An O atom (bonded to 3 In and 1 Ga at 1.97 to 2.20 Å) in amorphous In-Ga oxide (In:Ga = 2:1) (defect-free, quenched sample 8) was studied in DFT-r2SCAN (remark: such values missed their lab check; a learned potential made the glass), where its quadrupole coupling C_Q of ¹⁷O equals 2.81 MHz and its field-gradient asymmetry η equals 0.62.
The etch step *GaF + *N + HF(g) + H2O(g) → *GaF-F + *N-H + H2O(g), where F is shared with Ga (HF splitting its H-F bond over GaF and N, with H2O as the proton's relay) on GaN (0001) slab carrying 0.75 F per top Ga (starting geometry around one N atom: N-Ga bonds of 1.95, 1.97, 1.98 and 1.99 Å, in a cell of 1.05 nm²) was studied in r2SCAN+rVV10 (remark: other bonds change too; the polar slab has an unscreened field; the saddle covers only a later part of the step), where its Ga-F distance at the transition state (a bond that the reaction forms) equals 2.09 Å, its O-H distance at the transition state (a bond that the reaction forms) equals 1.58 Å, its N-H distance at the transition state (a bond that the reaction forms) equals 1.44 Å, its F-H distance at the transition state (a bond that the reaction breaks) equals 0.97 Å, its O-H distance at the transition state (a bond that the reaction breaks) equals 1.11 Å and its lower bound on the transition state's imaginary frequency equals 499 cm-1.
Co/Si-terminated CoSi2(110) with one Si atom 1.9 Å below the surface replaced by Ni (Ni moves off-site on relaxation) was studied in BEEF-vdW on rescaled rev-vdW-DF2 geometries (remark: the same calculation in rev-vdW-DF2 missed its lab check on pure metals), where its substitution energy (Ni taken from ferromagnetic solid Ni, Si returned to solid Si) equals 0.70 eV and its segregation energy (from the like site 3.8 Å deep, negative if this site is favored) equals -0.23 eV.
A Zn atom (bonded to 4 O; 3.91 Å from the defect) at interstitial H (charge +1; as a hydroxyl; nearest metals Ga at 2.6 Å, In at 2.7 Å, In at 2.8 Å, In at 2.9 Å and Zn at 3.3 Å) in a-InGaZnO (In:Ga:Zn = 5:1:6) was studied in DFT-r2SCAN (remark: not checked against measurements; a learned potential made the glass; without the cell's charged background, about 0.2 eV higher per unit of positive charge; with the core hole its sign may differ), where its initial-state Zn 1s binding-energy shift (relative to its element's mean in the defect-free film) equals 0.12 eV and its initial-state Zn 1s binding-energy shift (relative to the same atom without the defect) equals 0.09 eV.
Within rev-vdW-DF2, an ordered monolayer of the alcohol C4H10O (R-OH → RO* + ½ H2, R = butyl) on Ag(111) (clean surface) (molecules packed at 4.63 per nm², 1 to a cell) (remark: not checked against measurements) is found to have a reaction energy per molecule (from the uncoated surface and the gas, negative if favourable) of -0.03 eV, a reaction energy per area (from the uncoated surface and the gas, negative if favourable) of -0.1 eV/nm² and a work function of the uncoated surface of 4.77 eV.
bulk ZnSe (F-43m) in which 1.56% of the zinc sites are occupied by indium (impurity density 3.4×10²⁰ cm⁻³) (periodic dopants in the neutral charge state, lattice vectors of the r2SCAN-relaxed undoped host, spin-orbit effects omitted) was studied in LAK on r2SCAN geometries (remark: not checked against measurements; its carriers are neither clearly free nor bound), where its mean energy of the majority-spin In s level in the conduction band (above the valence band edge) equals 2.72 eV, its bottom of the majority-spin In s level in the conduction band (above the valence band edge) equals 2.60 eV, its top of the majority-spin In s level in the conduction band (above the valence band edge) equals 2.79 eV, its filling of the majority-spin In s level in the conduction band equals 68 % and its share on In of the majority-spin In s level in the conduction band equals 35 %.
Within PBE0-D3(BJ)//ωB97X-D3(BJ), the reactant complex of the gas-phase oxidative addition Rh(hfac)(CO) + HI → RhH(hfac)I(CO) (singlet; hfac: hexafluoroacetylacetonate) (remark: not checked against measurements) is found to have an enthalpy at 298 K relative to the separated reactants of -106.7 kJ/mol.
an N dangling bond bonded to two Si and one Ga, close to the interface of Si3N4 on polar Al0.25Ga0.75N faces (1.4 Å into the amorphous Si3N4 from interface 1, the metal face, (0001), of Al0.25Ga0.75N against Si3N4, total charge 0, reaction: N-H + H′2 → N-H′ + HH′) was studied in HSE06 + transition-state theory with a kT/h prefactor (remark: one path at one site in one model; not checked against measurements), where its log10 of the zero-point-corrected forward rate per second (at 125 °C) equals -7.9, its log10 of the zero-point-corrected forward rate per second (at 400 °C) equals 0.8, its log10 of the zero-point-corrected reverse rate per second (at 125 °C) equals -7.9 and its log10 of the zero-point-corrected reverse rate per second (at 400 °C) equals 0.8.